{"formula": "Cd1 Te2 Zn1(11-20) surface", "sg": "P3m1", "case": "d_slab = 4.5 Å", "xc": "HSEsol", "calculated energy band gap [eV]": 3.2}
{"formula": "Nb1 O4 Ti1(1 0 0) surface", "sg": "I-4m2", "case": "d_slab = 5.9 Å", "xc": "DFT (PBE)", "remark": "doubtful: it includes the strain energy of another functional's geometry", "surface energy per unit area [J/m2]": 0.7}
{"formula": "Al1 As2 Ga2 Sb1", "sg": "Imm2", "xc": "HSE06@PBE", "calculated energy band gap [eV]": 0.9}
{"formula": "rock-salt HfN", "sg": "Fm-3m", "xc": "DFT (PBE)", "electronic DOS in a window of about ±0.4 eV centered on the Fermi energy [states/eV per atom]": 0.300}
{"formula": "Co1 Pt1", "case": "film with its surfaces parallel to the (11-20) planes, parent-cubic {110} orientation, thickness of about 8 Å, with replacement of the outermost cobalt by iron", "xc": "optB88-vdW", "work function φ [eV]": 4.7}
{"formula": "rhombohedral Al4C3(11-20) surface", "sg": "R-3m", "case": "d_slab = 8.4 Å", "xc": "DFT (PBEsol)", "ionization potential [eV]": 4.8}
{"formula": "Ag3 Na5 Se4", "sg": "P-43m", "xc": "DFT (PBEsol)", "CBM effective mass [m0]": 0.09}
{"formula": "Ge1 O4 Si1(0 1 0) surface", "sg": "Cmmm", "case": "d_slab = 6.1 Å", "xc": "DFT (PBE)", "CBM depth below vacuum [eV]": 5.9}
{"formula": "TaSiC2", "sg": "P63mc", "xc": "DFT (PBEsol)", "volume [Å³/atom]": 12}
{"formula": "Co1 Si1", "case": "film with its surfaces parallel to the (110) planes, thickness ≈ 10 Å, Ir substituted for the outermost Co", "xc": "DFT (PBE)", "avg. NN distance rNN [Å]": 2.411, "geometric thickness (center to center of the outermost atoms) [Å]": 8.726, "distance from a substituted site to the nearest host atom in the film [Å]": 2.440}
{"formula": "c-Si(0 0 1) surface", "case": "H-terminated 9.5 Å slab", "xc": "DFT (PBEsol)", "nucleus-to-nucleus film thickness excluding hydrogen atoms [Å]": 8.100, "shortest distance between non-H atoms [Å]": 2.342}
{"formula": "Pb5S4Se", "sg": "R-3m", "case": "(11-20) surface, 6.3 Å film", "xc": "DFT-LDA", "remark": "doubtful: it includes the strain energy of another functional's geometry", "surface energy per unit area [J/m2]": 0.8}